According to r²SCAN+rVV10, an O dangling bond (backed by one Si) near the interface of SiO2 on Si(001) (3.8 Å into the amorphous SiO2 from interface 1, total charge 0, reaction: O-H + H′2 → O-H′ + HH′) (remark: one path at one site in one model; the reactants have a lower arrangement; the same calculation in HSE06 missed its lab check) has an energy of the initial state relative to the neutral passivated site alone and H2 in the gas of -0.02 eV.
According to HISS, a (Al2Ga)≡N• dangling bond near the Si3N4/polar Al0.25Ga0.75N interfaces (0.8 Å into the Al0.25Ga0.75N from interface 2, the N face, (000-1), of Al0.25Ga0.75N against Si3N4, total charge 0, reaction: N-H + H′2 → N-H′ + HH′) (remark: one path at one site in one model; an end point may not be fully relaxed; not checked against measurements) has an energy of the initial state relative to the neutral passivated site alone and H2 in the gas of 0.33 eV.